{"formula": "ordered In0.5Al0.25Ga0.25Se", "sg": "Pm", "xc": "DFT-r2SCAN", "computed band-gap energy [eV]": 1.08}
{"formula": "C1 Si1 Zr2", "sg": "Pmn21", "case": "(100) surface, 8.0 Å film", "xc": "DFT-PBEsol", "computed band-gap energy [eV]": 0.00}
{"formula": "MgZn2CdSSeTe2", "sg": "P1", "xc": "MN15", "computed band-gap energy [eV]": 3.24}
{"formula": "Bi3 Sc1 Se6", "sg": "P21/m", "case": "(010) surface, 8.0 Å film", "xc": "HISS+SOC", "computed band-gap energy [eV]": 1.27}